DFT results

Formula, Space group, Method, Result
Ta2RhPd, I4/mmm, DFT (r2SCAN), average Bader charge of Ta 1.00 e; average Bader charge of Rh -1.03 e; average Bader charge of Pd -0.98 e
Ca2MgGa6, P-3m1, DFT (r2SCAN), average Bader charge of Ca 1.35 e; average Bader charge of Mg 1.46 e; average Bader charge of Ga -0.69 e
Na4Cr3VSe8, R-3m, DFT (r2SCAN), average Bader charge of Na 0.85 e; average Bader charge of Cr 1.29 e; average Bader charge of V 1.43 e; average Bader charge of Se -1.09 e
ScFe10Si2, Immm, DFT (r2SCAN), average Bader charge of Sc 1.58 e; average Bader charge of Fe -0.06 e; average Bader charge of Si -0.52 e
CsPb2GaF8, P-1, DFT (r2SCAN), average Bader charge of Cs 0.93 e; average Bader charge of Pb 1.60 e; average Bader charge of Ga 2.17 e; average Bader charge of F -0.79 e
BaDy2PdO5, P4/mbm, DFT (r2SCAN), average Bader charge of Ba 1.53 e; average Bader charge of Dy 2.15 e; average Bader charge of Pd 0.74 e; average Bader charge of O -1.32 e
Nb4ZnC2Sb, P-6m2, DFT (r2SCAN), average Bader charge of Nb 1.31 e; average Bader charge of Zn -0.67 e; average Bader charge of C -1.89 e; average Bader charge of Sb -0.79 e
TiCuZnIn, Pmmm, DFT (r2SCAN), average Bader charge of Ti 1.22 e; average Bader charge of Cu -0.55 e; average Bader charge of Zn -0.38 e; average Bader charge of In -0.29 e
RbNaCd2Sb2, P-3m1, r²SCAN+rVV10, average Bader charge of Rb 0.76 e; average Bader charge of Na 0.82 e; average Bader charge of Cd 0.17 e; average Bader charge of Sb -0.96 e
LaAc2CuS5, Cmc2_1, DFT (r2SCAN), average Bader charge of La 1.88 e; average Bader charge of Cu 0.42 e; average Bader charge of Ac 2.08 e; average Bader charge of S -1.29 e
ScTiN, Pnma, DFT (r2SCAN), average Bader charge of Sc 1.45 e; average Bader charge of Ti 0.56 e; average Bader charge of N -2.01 e
Sc11Al2Ge8, I4/mmm, DFT (r2SCAN), average Bader charge of Sc 1.48 e; average Bader charge of Al -0.44 e; average Bader charge of Ge -1.93 e